Computed values

Formula & Space group & Theory & V/N [A^3/atom] \\
\hline
rhombohedral ordered InP$_{0.6}$As$_{0.4}$ & R-3m, no. 166 & SevenNet-0 (machine-learned potential) & 22 \\